Calculated properties

* the reaction RhO(Cp)* → RhO* + (Cp)* on Rh(111): harmonic transition-state theory on r²SCAN+rVV10//rev-vdW-DF2 (remark: the same calculation in rev-vdW-DF2 missed its lab check on barriers; DFT didn't follow the whole path; the slab's lower magnetic state isn't used) log10 of the forward rate constant in s⁻¹ (200 °C) 3.4, log10 of the forward rate constant in s⁻¹ (300 °C) 5.0, log10 of the forward rate constant in s⁻¹ (400 °C) 6.1, log10 of the backward rate constant in s⁻¹ (300 °C, per site at unit coverages) 5.5
* cleavage of fluorine from surface-bound CH3F, with CH3 and F both staying adsorbed, on tetragonal WSi2(112) terminated by silicon: harmonic transition-state theory on r²SCAN+rVV10//rev-vdW-DF2 (remark: the same calculation in rev-vdW-DF2 missed its lab check on barriers) log10 of the forward rate constant in s⁻¹ (200 °C) 8.0, log10 of the forward rate constant in s⁻¹ (300 °C) 8.7, log10 of the forward rate constant in s⁻¹ (400 °C) 9.2, log10 of the backward rate constant in s⁻¹ (300 °C, per site at unit coverages) -20.0, log10 of the reaction probability per collision from the gas (300 °C) -3.6
* ligand dissociation over Si-terminated NiSi2(111) (*Ni(CH3N(CH3)CHCH(CH3)O) → *Ni + *CH3N(CH3)CHCH(CH3)O): harmonic transition-state theory on rev-vdW-DF2 (remark: this method missed its lab check on barriers) log10 of the forward rate constant in s⁻¹ (200 °C) 7.7, log10 of the forward rate constant in s⁻¹ (300 °C) 8.9, log10 of the forward rate constant in s⁻¹ (400 °C) 9.7, log10 of the backward rate constant in s⁻¹ (300 °C, per site at unit coverages) 10.2
* splitting of chemisorbed NbF5 into adsorbed NbF4 and a fluorine adatom on Si-terminated NbSi2(10-12): harmonic transition-state theory on rev-vdW-DF2 (remark: this method missed its lab check on barriers) log10 of the forward rate constant in s⁻¹ (200 °C) 12.5, log10 of the forward rate constant in s⁻¹ (300 °C) 12.6, log10 of the forward rate constant in s⁻¹ (400 °C) 12.6, log10 of the backward rate constant in s⁻¹ (300 °C, per site at unit coverages) 5.7, log10 of the reaction probability per collision from the gas (300 °C) -0.1
* splitting of chemisorbed Ni(NO) into a nickel adatom and adsorbed NO on Ni(111): harmonic transition-state theory on rev-vdW-DF2 (remark: this method missed its lab check on barriers; a ligand is bound by another atom than usual) log10 of the forward rate constant in s⁻¹ (200 °C) 10.9, log10 of the forward rate constant in s⁻¹ (300 °C) 11.2, log10 of the forward rate constant in s⁻¹ (400 °C) 11.5
* reaction CH3C* → CH3* + C* on Si-terminated C54-TiSi2(111): harmonic transition-state theory on rev-vdW-DF2 (remark: this method missed its lab check on barriers) log10 of the forward rate constant in s⁻¹ (200 °C) 0.1, log10 of the forward rate constant in s⁻¹ (300 °C) 2.4, log10 of the forward rate constant in s⁻¹ (400 °C) 4.0
* reaction SiH3CH3* → SiH2CH3* + H* on Si-terminated ZrSi2(021) (axes c < a < b): harmonic transition-state theory on RPBE//rev-vdW-DF2 (remark: DFT didn't follow the whole path; the reactant is unbound in this method, so this means little) log10 of the forward rate constant in s⁻¹ (200 °C) 9.2, log10 of the forward rate constant in s⁻¹ (300 °C) 9.7, log10 of the forward rate constant in s⁻¹ (400 °C) 10.1
* reaction of adsorbed TiF4 with adsorbed AlH2 to give adsorbed AlH2F and adsorbed TiF3 on Al-terminated γ-TiAl(110): harmonic transition-state theory on r²SCAN+rVV10//rev-vdW-DF2 (remark: the same calculation in rev-vdW-DF2 missed its lab check on barriers; the slab's lower magnetic state isn't used) log10 of the forward rate constant in s⁻¹ (200 °C, per site at unit coverages) 5.4, log10 of the forward rate constant in s⁻¹ (300 °C, per site at unit coverages) 6.7, log10 of the forward rate constant in s⁻¹ (400 °C, per site at unit coverages) 7.7